We ran PET-OMAD-S+D3(BJ) (machine-learned potential) on a freestanding sheet of zinc tetracyanoborate (ZnB2C8N8) in #164 (2-layer stack) and found that its energy of cleavage is 0.4 J m⁻². We ran rVV10 on a freestanding sheet of AsSeCl in #12 (2-layer stack) and found that its energy of cleavage is 0.3 J m⁻². When a sheet of In2PbF4 in I4/mmm (2 layers) is calculated with rVV10, the energy of cleavage is 0.5 J m⁻². When a freestanding sheet of magnesium iodide (MgI2) in #156 (1 layer thick) is calculated with PET-OMAD-S+D3(BJ) (machine-learned potential), the energy of cleavage is 0.3 J m⁻². We ran r2SCAN+D3(BJ) on a sheet of Po2Bi2S in R-3m (1 layer) and found that its energy of cleavage is 0.4 J m⁻². We ran r2SCAN+D4+SOC on a sheet of CuBi in Pmma (1 layer) and found that its energy of cleavage is 0.4 J m⁻². We ran HSE06+D3 on a freestanding sheet of ScSCl in #59 (3-layer stack) and found that its energy of cleavage is 0.2 J m⁻². We ran r2SCAN+D3(BJ) on a sheet of BiInTe3 in P21/m (1 layer) and found that its energy of cleavage is 0.2 J m⁻².